DFT-PBEsol run on beta-Ga2O3, Ni in an interstitial position, net charge: +2, number of unpaired electrons: 2 finished: on-site force constant of Ni along the softest direction = 12.7 eV/Å², middle eigenvalue of the on-site force-constant matrix of Ni = 16.1 eV/Å², on-site force constant of Ni along the stiffest direction = 21.1 eV/Å²